First-principles data

formula	space group	system	functional	minimum Pd–neighbor distance d_min [Å]
α-Bi2Pd	-	C2/m starting geometry	r2SCAN+D3(BJ)	2.845
PdNi	C2/m, no. 12	-	PBEsol	2.551